Simulation summary

Within PBE, the (010) surface of V2NbTa2C5 in Immm (8.8 Å film) is found to have a surface energy of 1.35 J/m2.
The (001) surface of AuBe in P213 (4.7 Å film) was studied in PET-OMAD-S (machine-learned potential), where its surface energy equals 1.21 J/m2.
The (010) surface of Sn2GeSiO8 in Cmm2 (9.6 Å film) was studied in SCAN (remark: doubtful: it includes the strain energy of another functional's geometry), where its surface energy equals 1.30 J/m2.
Within r2SCAN+D3(BJ), the (11-20) surface of InAlPSb in P3m1 (6.4 Å film) (remark: doubtful: it includes the strain energy of another functional's geometry) is found to have a surface energy of 0.55 J/m2.
A (010)-oriented surface of NbHfN2 in C2/m (film 7.7 angstroms in thickness) was studied in PBEsol (remark: doubtful: it includes the strain energy of another functional's geometry), where its surface energy equals 2.83 J/m2.
A (100)-oriented surface of BPS4 in I-4 (film 5.3 angstroms in thickness) was studied in PBEsol, where its surface energy equals 0.45 J/m2.
A (100)-oriented surface of PbFCl-type ZrOS (film 14.4 angstroms in thickness) was studied in PBE, where its surface energy equals 0.71 J/m2.
Within PBE, a (100)-oriented surface of rutile (TiO2) (film 11.5 angstroms in thickness) (remark: doubtful: it includes the strain energy of another functional's geometry) is found to have a surface energy of 0.65 J/m2. As measured, TiO2 (rutile, P42/mnm) has a mean surface energy of 2.2 J/m² (calorimetry).